Computed values

We ran r²SCAN on the (110) surface plane of tetragonal Sr<sub>4</sub>Mg<sub>3</sub>Al (P4/mmm, #123) (11.4 Å film) and found that its E<sub>vac</sub> − E<sub>F</sub> is 2.72 eV.
We ran HSE06 on the (100) surface plane of tetragonal AgIn<sub>8</sub> (I4/mmm, #139) (14.7 Å film) and found that its E<sub>vac</sub> − E<sub>F</sub> is 3.92 eV.
We ran BEEF-vdW on the (100) surface plane of orthorhombic PtSnTe (Pca2<sub>1</sub>, #29) (9.7 Å film) and found that its E<sub>vac</sub> − E<sub>F</sub> is 4.74 eV.
When the (11-20) surface plane of rhombohedral Ba<sub>2</sub>NiP (R3m, #160) (6.1 Å film) is calculated with PBEsol, the E<sub>vac</sub> − E<sub>F</sub> is 2.16 eV.
When the (110) surface plane of tetragonal Nb<sub>5</sub>WMn<sub>4</sub> (P4/mmm, #123) (8.7 Å film) is calculated with HSE06 (remark: doubtful), the E<sub>vac</sub> − E<sub>F</sub> is 4.42 eV.
We ran HSE06 on the (101) surface plane of tetragonal BaIr<sub>2</sub>B<sub>2</sub> (I4/mmm, #139) (7.4 Å film) and found that its E<sub>vac</sub> − E<sub>F</sub> is 4.34 eV.
We ran HSE06 on the (001) surface plane of orthorhombic TiCuB (Cmcm, #63) (7.5 Å film) and found that its E<sub>vac</sub> − E<sub>F</sub> is 4.02 eV.
We ran r²SCAN on the (110) surface plane of tetragonal Ti<sub>3</sub>Cu<sub>2</sub> (I4/mmm, #139) (8.7 Å film) and found that its E<sub>vac</sub> − E<sub>F</sub> is 4.26 eV.
When an Al₂MnWO₈(1 0 0) slab (Cmmm) (film thickness 9.3 Å) is calculated with PBEsol, the E<sub>vac</sub> − E<sub>F</sub> is 7.28 eV.
When the (100) surface plane of tetragonal Ag<sub>2</sub>CuInSe<sub>4</sub> (I-42m, #121) (7.1 Å film) is calculated with r²SCAN, the E<sub>vac</sub> − E<sub>F</sub> is 5.61 eV.
We ran HISS on the (100) surface plane of tetragonal Rh<sub>3</sub>Pt (I4/mmm, #139) (5.7 Å film) and found that its E<sub>vac</sub> − E<sub>F</sub> is 5.25 eV.
When the (001) surface plane of monoclinic Ir<sub>2</sub>Co<sub>5</sub> (C2/m, #12) (11.2 Å film) is calculated with mTASK, the E<sub>vac</sub> − E<sub>F</sub> is 4.04 eV.
We ran r2SCAN+SOC on the (100) surface plane of tetragonal Zr<sub>2</sub>TaGe<sub>2</sub> (P4/mbm, #127) (10.4 Å film) and found that its E<sub>vac</sub> − E<sub>F</sub> is 3.79 eV.
When a substitutional gallium impurity at the manganese site (Ga<sub>Mn</sub>) in a sheet of VMn<sub>3</sub>Te<sub>8</sub> (1 in 9) is calculated with PBEsol, the E<sub>vac</sub> − E<sub>F</sub> is 4.70 eV.
We ran r²SCAN on the (100) surface of Pt4Cu5 (I4/mmm) (11.8 Å film) and found that its E<sub>vac</sub> − E<sub>F</sub> is 4.77 eV.
When the (100) surface of BaCo2Ga5 (Immm) (10.1 Å film) is calculated with N12, the E<sub>vac</sub> − E<sub>F</sub> is 3.56 eV.